First-principles data

| Formula | Symmetry | Case | Method | Remark | Result |
|---|---|---|---|---|---|
| V4ON3 | Pm-3m, #221 | - | r2SCAN | - | volume 8.7 Å3/atom |
| Sc2In | - | (10-10) thin film, around 9 angstroms thick, outermost scandium swapped out for yttrium | PBEsol | - | ⟨dNN⟩ 2.956 angstrom; z_max − z_min of the atomic positions 7.697 angstrom; nearest-neighbor distance between a substituted site and the rest of the film 3.072 angstrom |
| NaSrAs | P-62m | Se substituting for As (next to 6 Na and 3 Sr), 1 in 9 | PBEsol | - | substitution energy -0.35 eV |
| ZnSiO3 | Imm2 | P substituting for O (site 3 of 4), 1 in 30 | r2SCAN | - | a-axis length 2.737 angstrom; unit-cell edge length b 11.16 angstrom; unit cell dimension c 5.919 angstrom; ⟨dNN⟩ (dopant site, 4-fold coordination) 2.214 angstrom; change in average atomic volume 3.814 % |
| Nb5SbO6 | I4/mmm | - | PBE | - | volume 13.6 Å3/atom |
| AlB3N4 | - | 2D slab | PET-OMAD-S (machine-learned potential) | - | enthalpy of formation -0.99 eV per atom |
| YScAlN3 | P3m1 | - | PBE | - | calculated largest energy gap near the Fermi level 0.291 eV; calculated HOMO-LUMO energy gap ΔEHL 0.291 eV |
| Ga2Al3P2As3 | Cm | - | PBE+D3(BJ) | doubtful: it includes the strain energy of another functional's geometry | enthalpy of formation -0.43 eV per atom |